Calculated properties

CCSD(T)//ωB97X-D3(BJ) predicts that the dissociation of an isolated CH2BrI molecule into CH2Br and I⁻ upon capture of a free electron (remark: not checked against measurements) has a thermochemical threshold energy at 0 K of -0.84 eV.

r2SCAN-D4//ωB97X-D3(BJ) predicts that the gas-phase ion-pair formation e⁻ + RhO(OH) → Rh(OH)⁺ + O⁻ + e⁻ (remark: not checked against measurements; a ground state's spin is unsure) has a thermochemical threshold energy at 0 K of 11.37 eV.

CCSD(T)//ωB97X-D3(BJ) gives Br⁺ fragment ion production via e⁻ + MoOBr3 → MoOBr2 + Br⁺ + 2e⁻ in the gas phase (remark: not checked against measurements; some of this molecule's thresholds have a large triples correction) a thermochemical threshold energy at 0 K of 14.39 eV.

B2GP-PLYP-D3(BJ)//ωB97X-D3(BJ) gives the NH3⁺ + HfF3 + 2e⁻ fragmentation channel of gas-phase HfF3(NH3) under electron impact (remark: not checked against measurements) a thermochemical threshold energy at 0 K of 10.97 eV.

ωB97M-V//ωB97X-D3(BJ) gives the gas-phase dissociative electron attachment e⁻ + AsH2(NMe2) → AsH2 + NMe2⁻ (remark: not checked against measurements) a thermochemical threshold energy at 0 K of 1.78 eV.

ωB97M-V//ωB97X-D3(BJ) gives the gas-phase dissociative ionization e⁻ + Mo(EtCp) → Mo + EtCp⁺ + 2 e⁻ (remark: not checked against measurements; a ground state's spin is unsure) a thermochemical threshold energy at 0 K of 10.18 eV.

ωB97M-V//ωB97X-D3(BJ) gives the gas-phase dissociative ionization e⁻ + BCl2(OSiMe3) → BCl(OSiMe3)⁺ + Cl + 2 e⁻ (remark: not checked against measurements) a thermochemical threshold energy at 0 K of 11.01 eV.

PBE0-D3(BJ)//ωB97X-D3(BJ) predicts that Cl⁺ fragment ion production via e⁻ + LuOCl → LuO + Cl⁺ + 2e⁻ in the gas phase (remark: not checked against measurements) has a thermochemical threshold energy at 0 K of 17.33 eV.

r2SCAN-D4//ωB97X-D3(BJ) gives the gas-phase dissociative ionization e⁻ + Hacnac → CH3NHC(CH3)CHCO + CH3⁺ + 2 e⁻ (parent molecule: 4-methylamino-3-penten-2-one) a thermochemical threshold energy at 0 K of 13.54 eV.

r2SCAN-D4//ωB97X-D3(BJ) predicts that the gas-phase dissociative ionization e⁻ + MoO(OMe)2 → MoO(OMe)⁺ + OCH3 + 2 e⁻ (remark: not checked against measurements; a ground state's spin is unsure) has a thermochemical threshold energy at 0 K of 11.36 eV.

B2GP-PLYP-D3(BJ)//ωB97X-D3(BJ) gives the gas-phase dissociative electron attachment e⁻ + ZrCl3(Me-amd) → ZrCl2(Me-amd)⁻ + Cl (Me-amd: N,N'-dimethylacetamidinato) (remark: not checked against measurements; a ground state's spin is unsure) a thermochemical threshold energy at 0 K of 4.51 eV.

B2GP-PLYP-D3(BJ)//ωB97X-D3(BJ) gives the gas-phase dissociative ionization e⁻ + (SiH2O)3 → H5O3Si3⁺ (SMILES O1[SiH]O[SiH2]O[SiH2]1) + H + 2 e⁻ (parent molecule: cyclotrisiloxane) (remark: not checked against measurements) a thermochemical threshold energy at 0 K of 10.62 eV.

PBE0-D3(BJ)//ωB97X-D3(BJ) predicts that the gas-phase ion-pair formation e⁻ + MoMeCl4 → MoCl4⁻ + CH3⁺ + e⁻ (remark: not checked against measurements) has a thermochemical threshold energy at 0 K of 8.26 eV.

CCSD(T)//ωB97X-D3(BJ) predicts that the gas-phase dissociative ionization e⁻ + WCpH → WH⁺ + Cp + 2 e⁻ (remark: not checked against measurements) has a thermochemical threshold energy at 0 K of 12.13 eV.

r2SCAN-D4//ωB97X-D3(BJ) predicts that the gas-phase dissociative electron attachment e⁻ + nBuOH → CH3CH2CH2CHOH⁻ + H (parent molecule: 1-butanol) (remark: not checked against measurements) has a thermochemical threshold energy at 0 K of 4.06 eV.

r2SCAN-D4//ωB97X-D3(BJ) gives the gas-phase dissociative electron attachment e⁻ + ZrCl2(NH2)2 → ZrCl2(NH2) + NH2⁻ (remark: not checked against measurements) a thermochemical threshold energy at 0 K of 3.53 eV.